At the DFT-HSE06 level, PtNiCu6 (P4/mmm) shows a formation energy of -0.1 eV/atom. According to DFT-r2SCAN, Rh2CuAl (Fm-3m) has a formation energy of -0.6 eV/atom. At the RPA@r²SCAN level, HfZr2C3 (P3m1) shows a formation energy of -0.3 eV/atom. At the r²SCAN+D4+SOC level, ordered Ga0.5Al0.5Sb (Pmn21) (remark: doubtful: it includes the strain energy of another functional's geometry) shows a formation energy of -0.2 eV/atom. According to DFT-r2SCAN, SrO2 (Immm) has a formation energy of -2.1 eV/atom. Measurements on SrO2 (I4/mmm) find a formation enthalpy of -641.42 kJ/mol (298 K). At the N12 level, germylrubidium (RbGeH3) (P21/m) shows a formation energy of -0.1 eV/atom. According to DFT-PBEsol, SrPbCu2Sb2 (P-3m1) has a formation energy of -0.3 eV/atom. According to rVV10, W2TiS5Te (Cm) has a formation energy of -0.9 eV/atom. At the SevenNet-0 (machine-learned potential) level, NaRb2TlF6 (R-3) shows a formation energy of -2.5 eV/atom. According to DFT-r2SCAN, Nb4SiC2Sb (P-6m2) has a formation energy of -0.6 eV/atom. At the DFT (LDA) level, BaCu2O2 (I41/amd) shows a formation energy of -1.5 eV/atom. According to DFT-HSE06, CsRbThSrS4 (P2/m) has a formation energy of -2.0 eV/atom. According to OFR2, NiAu3In8 (Pm-3m) has a formation energy of -0.3 eV/atom. According to DFT-HSE06, TaV3 (Fm-3m) has a formation energy of 0.1 eV/atom. According to PET-OMat-S (machine-learned potential), TaSi4C4Sn (P3m1) has a formation energy of 0.2 eV/atom. According to PET-OMAD-S (machine-learned potential), Zn3STe2 (Imm2) has a formation energy of -0.5 eV/atom.